hydroxylated (101) face of α-cristobalite SiO₂ with 4.9 OH nm⁻² present as single silanols, gain peak (mostly the C-O stretch of CO bonded to Mo; the 2nd highest in wavenumber of 4 such) in the infrared difference spectrum (after less before, reacting groups only, field normal to the surface, 20 cm-1 line width) of the step Mo(CO)6 → Mo(CO)5* + CO, 1.6 nm² per periodic cell
functional: r2SCAN+rVV10
remark: not checked against measurements; the product may have lower forms
increase in IIR per cell, reported as one line of the same peak amplitude: 390 km/mol

Si2=N• dangling bond near the Si₃N₄/polar GaN interfaces, 5.5 Å into the amorphous Si3N4 from interface 1, the Ga face, (0001), of GaN against Si3N4, total charge 0, reaction: N• + H2 → N-H + H
functional: RPBE
remark: one path at one site in one model; the released atom ends up bonded, not free; the start is hardly a minimum; not checked against measurements
energy of the initial state with respect to the neutral dangling bond plus free H₂: 1.47 eV

amorphous Ta₂O₅ surface with an OH density of 4.7 nm⁻², reaction O-H* + HfCl4 → O-HfCl3* + HCl at a full inhibitor layer of butanethiol (bound by BuSH + OH* → C4H9S* + H2O; 3.1 per nm²), in-plane cell area 1.27 nm²
functional: r2SCAN+rVV10
remark: an unconfirmed saddle; one patch of a glass that a learned potential made; the slab has a lower form
QTAIM charge of the reacting O atom at the transition state: -1.24 e
QTAIM charge of the reacting H atom at the transition state: 0.45 e
QTAIM charge of the reacting Hf atom at the transition state: 2.49 e
QTAIM charge of the reacting Cl atom at the transition state: -0.49 e

nickel monoaluminide (No. 221), nitrogen trapped by the aluminum vacancy
functional: DFT-r2SCAN
remark: not checked against measurements; the lone vacancy reconstructs, with one Ni atom moved from its own site to a site of Al
log10 of the vacancy concentration per host atom required to trap 50% of the N at 100 °C: -16.0
log10 of the vacancy concentration per host atom required to trap 50% of the N at 400 °C: -8.9
log10 of the vacancy concentration per host atom required to trap 50% of the N at 800 °C: -5.6

the reaction Ru(tmm)(CO)3* → Ru(tmm)(CO)2* + CO* on Ru(0001) precovered with 7.5 H per nm², 1.59 nm² cell, tmm: trimethylenemethane
functional: harmonic transition-state theory on RPBE//rev-vdW-DF2
remark: an adsorbed state may be short-lived; no saddle, as the path falls straight to the products; may be too fast, as any rise to the separated fragments isn't counted
log10 of the forward rate constant in s⁻¹ at 200 °C: 12.3
log10 of the forward rate constant in s⁻¹ at 300 °C: 12.4
log10 of the forward rate constant in s⁻¹ at 400 °C: 12.4

the gas-phase oxidative addition IrCl(CO)3 + NH3 → IrH(NH2)Cl(CO)3
functional: ωB97X-D3(BJ)
reaction entropy change ΔS at 298 K and a pressure of 1 bar: -146.2 J/(mol K)
ZPE correction to ΔH_rxn: 3.4 kJ mol⁻¹

H atom elimination from C₂H₃ upon gas-phase electron capture to leave the CH₂C⁻ anion, parent molecule: vinyl radical
functional: B2GP-PLYP-D3(BJ)//ωB97X-D3(BJ)
remark: not checked against measurements
thermodynamic threshold energy at 0 K: 2.86 eV

Lu-doped rocksalt AlN with 4.17% of the cation sites substituted, 0 GPa, Al₄₆Lu₂N₄₈ quasirandom supercell, single configuration
functional: HSE06 on r2SCAN+rVV10 geometries
remark: not checked against measurements
valence band edge relative to the wurtzite VBM, with levels aligned at the anions: 0.97 eV
ΔEc relative to wurtzite (anion-aligned): 0.90 eV

SiHOC(CH₃)(CHC(CH₃)(O))(ads) → SiOC(CH₃)(CHC(CH₃)(O))(ads) + H(ads) on Rh(211)
functional: harmonic transition-state theory on RPBE//rev-vdW-DF2
remark: a bond is so stretched that an adsorbate may be little more than its pieces
log10 of the forward rate constant in s⁻¹ at 200 °C: 12.8
log10 of the forward rate constant in s⁻¹ at 300 °C: 12.8
log10 of the forward rate constant in s⁻¹ at 400 °C: 12.8

cyclo[CCCHCH(O)CHCH]* on Mo(110)
functional: RPBE//rev-vdW-DF2
remark: the same calculation in rev-vdW-DF2 missed its lab check; some starts fell apart, so it may be short-lived
formation energy referenced to gas-phase H₂O, CH₄ and H₂: 7.31 eV

free pair of neutral cadmium and iodine atoms, lowest state found, repulsive part of V(R), classical collision of moving I with stationary Cd, lab-frame projectile energy
functional: scalar-relativistic r2SCAN
remark: not checked against measurements
−(1/N)(dE/dx)_n at E = 213 eV: 587 eV Å²
−(1/N)(dE/dx)_n at E = 639 eV: 1150 eV Å²
−(1/N)(dE/dx)_n at E = 2129 eV: 2190 eV Å²
−(1/N)(dE/dx)_n at E = 6387 eV: 3540 eV Å²

Si–C bond scission by water in the low-k SiOCH cluster model Si(CH₃)₂(OH)–CH₃ under aqueous conditions, 3 further explicit waters, in pure water, dissociative path
functional: ωB97M-V/SMD//B3LYP-D4
remark: this method missed its lab check
Eel(reactant complex) − Eel(separated reactants): -27.0 kJ mol⁻¹
electronic energy of the first transition state relative to the separated reactants (Si-C breaks and 3 H transfers): 163.1 kJ/mol
electronic energy of the intermediate relative to the separated reactants (with the bond broken and nothing in its place): 87.3 kJ/mol
ΔE_elec of the product complex vs. separated reactants: -118.8 kJ mol⁻¹

Al(CH2CHCH2)Cl2 adsorbed on Al/Co-terminated CoAl(110)
functional: optB88-vdW//rev-vdW-DF2
remark: the same calculation in rev-vdW-DF2 missed its lab check; some starts fell apart, so it may be short-lived
ΔE_ads (negative for stable adsorption): -2.84 eV
formation energy (reference phases: Al(s), CH₄(g), HCl(g), H₂(g)): -1.88 eV

monoclinic zirconia, Cl on the O site, lowest-energy structure taken separately for each charge
functional: DD-r2SCAN
remark: the supercell may bias an open shell's anisotropy; not checked against measurements
strain derivative of the formation energy in charge state 0 under tensile biaxial strain in the (001) plane: -234 meV/%
strain derivative of the defect formation energy under uniaxial tension along [100], charge state 0: -14 meV/%

molybdenum phosphide (No. 187), isolated [2-1-10] nanowire with a diameter of 1.58 nm, made, modeled as a periodic Mo₂₂P₂₂ cell of 44 atoms
functional: PBEsol on rescaled r2SCAN geometries
remark: functionals differ widely on its moments
maximum magnetic moment per atomic site: 0.00 μ_B

isolated neutral Tl–Tl atom pair, energetically most favorable electronic state identified
functional: scalar-relativistic r2SCAN
splitting between the two lowest-energy electron configurations found (R = 0.6 Å): 0.83 eV
splitting between the two lowest-energy electron configurations found (R = 1.2 Å): 0.56 eV
splitting between the two lowest-energy electron configurations found (R = 1.3 Å): 0.38 eV
splitting between the two lowest-energy electron configurations found (R = 1.4 Å): 0.86 eV
splitting between the two lowest-energy electron configurations found (R = 1.8 Å): 0.92 eV
splitting between the two lowest-energy electron configurations found (R = 2 Å): 0.85 eV